r²SCAN+rVV10 predicts that Sb3Te in R-3m has an ε2^inter(3 eV) of 2.5 and an ε2^inter(5 eV) of 0.85.

r2SCAN meta-GGA gives BaSr3O4 in Pm-3m an electron effective mass for density of states calculations of 1.2 m_0, an effective conduction band density of states (300 K) of 3.3e+19 cm⁻³, an energy separation to the next conduction band of 0.00 eV, an effective mass of a hole (m*h) of 0.94 m_0, a valence-band density-of-states effective mass of 5.8 m_0 and an effective valence band density of states (300 K) of 3.5e+20 cm⁻³.

r2SCAN meta-GGA gives CaSnP2O8 in C2/c a valence-band separation Ev1 − Ev2 of 0.00 eV.

r2SCAN meta-GGA gives Zr12Co6In in Im-3 a wavelength of the reflectance dip of 540 nm and a reflectance at the dip of 53 %.

r²SCAN+rVV10 gives YO(NO3) (yttrium oxide nitrate) in Pcca a K/G of 1.55, a longitudinal speed of sound of 5.47 km/s, a transverse sound velocity of 3.22 km/s, a mean acoustic wave velocity of 3.57 km/s, a θD of 473 K and a κL,min of 1.3 W/m·K.

r2SCAN meta-GGA gives Ba2Ca6Ir intermetallic in Fm-3m a mass density of 3.01 g/cc.

r2SCAN meta-GGA predicts that Pd14CuSb in Amm2 has an occupation n_5p per Sb atom of 3.1 and a DOS-weighted average of E − EF over occupied Sb 5p states of -5.03 eV.

r2SCAN meta-GGA gives C15 Ir2Ho a plasma frequency ωp of 2.49 eV, a vF,rms of 2.82 ×10⁵ m/s and a figure of merit ρ0λ of 25.8 ×10⁻¹⁶ Ω m².

r2SCAN meta-GGA predicts that Sc2GaSn in P21/m has a N(EF) including spin-orbit coupling of 0.67 per eV per atom.

r2SCAN meta-GGA gives Ni4RuPt3 in C2/m (remark: metallic, and in good metals electrons carry most of the heat) a K/G of 2.45, a longitudinal speed of sound of 4.85 km/s, a transverse sound velocity of 2.49 km/s, a mean acoustic wave velocity of 2.79 km/s, a θD of 354 K and a κL,min of 0.99 W/m·K.

r2SCAN meta-GGA gives Ag5VS4F2 in Amm2 an elastic modulus c44 of 15.2 GPa, an elastic modulus c55 of 2.3 GPa and an elastic modulus c66 of 2.4 GPa.

r2SCAN meta-GGA predicts that NaVNH3O3 in P6_3 has a mean Bader effective charge QB of Na of 0.89 e, a mean Bader effective charge QB of V of 2.20 e, a mean Bader effective charge QB of O of -1.08 e, a mean Bader effective charge QB of N of -1.30 e and a mean Bader effective charge QB of H of 0.48 e.